Computed values

wurtzite gallium mononitride [P63mc, No. 186], arsenic–iron defect pair (As_N–Fe_Ga), charge +1, spin 2, about C3v symmetry, nucleus: Fe with 3 N at 1.91 Å and 1 As at 2.30 Å, part of the defect and with the most spin
functional: r²SCAN on HSE06 geometries
remark: transition-metal guests' couplings missed their lab check; may be spin-contaminated; the orbital term is left out, and may be large
isotropic ⁵⁷Fe hyperfine coupling constant A_iso: -6.16 MHz
anisotropic ⁵⁷Fe hyperfine coupling constant b (A∥ = a + 2b): -3.06 MHz